Calculated properties

C49 titanium disilicide (001), 3.5 Å film
functional: r²SCAN
remark: doubtful: it includes the strain energy of another functional's geometry
surface energy σ: 1.78 J m⁻²

W2MoSi6 (C2/m), (001) surface, 8.9 Å film
functional: revPBE
remark: doubtful: it includes the strain energy of another functional's geometry
surface energy σ: 2.58 J m⁻²

Ni2GeSi (P21), (100) surface, 13.7 Å film
functional: LDA
remark: doubtful: it includes the strain energy of another functional's geometry
surface energy σ: 1.00 J m⁻²

Al3Ga (100) (#11), 6.6 Å film
functional: PET-OMat-S (machine-learned potential)
surface energy σ: 0.63 J m⁻²

TiLa2MgO6 (11-20) (#148), 11.1 Å film
functional: PET-OMat-S (machine-learned potential)
surface energy σ: 0.89 J m⁻²

fcc calcium (110) (#225), 11.7 Å film
functional: PET-OMat-S (machine-learned potential)
surface energy σ: 0.47 J m⁻²

zinc-blende indium nitride (110), 14.1 Å film
functional: PBEsol
surface energy σ: 1.46 J m⁻²

MnNb (10-10) (#166), 4.3 Å film
functional: PET-OMat-S (machine-learned potential)
surface energy σ: 1.84 J m⁻²

β-NaS (P63/mmc), (11-20) surface, 6.8 Å film
functional: LDA
remark: doubtful: it includes the strain energy of another functional's geometry
surface energy σ: 0.53 J m⁻²

Ag2NiSn (Pmn21), (100) surface, 9.1 Å film
functional: PBEsol
surface energy σ: 0.94 J m⁻²

brookite TiO2 (Pbca), (010) surface, 9.2 Å film
functional: PBEsol
surface energy σ: 1.00 J m⁻²
lab value: TiO2 (brookite, Pbca): mean surface energy 1 J/m² (calorimetry)

TiZrSi4 (010) (#59), 5.4 Å film
functional: PET-OMat-S (machine-learned potential)
surface energy σ: 1.64 J m⁻²

hcp rhodium (10-11) (#194), 6.2 Å film
functional: RPBE
remark: doubtful: it includes the strain energy of another functional's geometry
surface energy σ: 1.80 J m⁻²

NbTaHfC3 (010) (#44), 6.7 Å film
functional: WC
remark: doubtful: it includes the strain energy of another functional's geometry
surface energy σ: 1.83 J m⁻²

CuSr2O4 (001) (#139), 18.6 Å film
functional: PBE+D3(BJ)
remark: doubtful: it includes the strain energy of another functional's geometry
surface energy σ: 0.79 J m⁻²

Sn2SeTe (R-3m), (11-20) surface, 8.7 Å film
functional: PET-OMAD-S (machine-learned potential)
surface energy σ: 0.30 J m⁻²

Sn2W (0001) (#180), 10.0 Å film
functional: PBEsol+SOC
remark: doubtful: it includes the strain energy of another functional's geometry
surface energy σ: 1.04 J m⁻²

KCsSiF6 (110) (#216), 6.1 Å film
functional: PBEsol
surface energy σ: 0.11 J m⁻²

FeZnTe2 (11-20) (#164), 4.2 Å film
functional: PBEsol
remark: doubtful
surface energy σ: 0.43 J m⁻²

indium phosphide (110), 4.2 Å film
functional: r²SCAN
surface energy σ: 0.59 J m⁻²
lab value: surface energy 0.86 J/m² (single crystal, (110) face, indentation bend fracture)

CoScTe (110) (#216), 8.6 Å film
functional: PBEsol
remark: doubtful: it includes the strain energy of another functional's geometry
surface energy σ: 1.37 J m⁻²

zinc-blende aluminum phosphide (110) (#216), 9.7 Å film
functional: r²SCAN
surface energy σ: 1.05 J m⁻²

Ru2Rh (10-11) (#164), 11.0 Å film
functional: PET-MAD-S 1.6 (machine-learned potential)
surface energy σ: 3.02 J m⁻²

gallium antimonide (100) (#119), 13.6 Å film
functional: LDA
remark: doubtful: it includes the strain energy of another functional's geometry
surface energy σ: 0.56 J m⁻²

AlGaN2 (110) (#123), 10.3 Å film
functional: PET-MAD-S 1.6 (machine-learned potential)
surface energy σ: 1.26 J m⁻²

Mo3B2 (100) (#127), 6.0 Å film
functional: PBE
surface energy σ: 3.08 J m⁻²

rutile GeO2 (P42/mnm), (001) surface, 7.2 Å film
functional: PBEsol
surface energy σ: 2.38 J m⁻²

L12 Co3Ti (111), 8.2 Å film
functional: PBE
remark: doubtful: it includes the strain energy of another functional's geometry
surface energy σ: 2.68 J m⁻²

CoMnV2Sb2 (11-20) (#160), 8.3 Å film
functional: r²SCAN
remark: doubtful: it includes the strain energy of another functional's geometry
surface energy σ: 1.94 J m⁻²

silver (111), 7.2 Å film
functional: SCC-DFTB (tight binding)
surface energy σ: 1.11 J m⁻²
lab value: Ag (Fm-3m): mean surface energy 1.12 J/m² (at the melting point)

beta-tin (100) (#141), 11.7 Å film
functional: LDA
remark: doubtful: it includes the strain energy of another functional's geometry
surface energy σ: 0.59 J m⁻²
lab value: Sn (I41/amd): mean surface energy 0.685 J/m² (in Sn vapour, wire stretching)

SnGeTe2 (C2/m), (11-20) surface, 6.5 Å film
functional: PBEsol
remark: doubtful: the cells may differ in a second way, such as a distortion that only some of them made, so their differences needn't come from the stated change
surface energy σ: 0.49 J m⁻²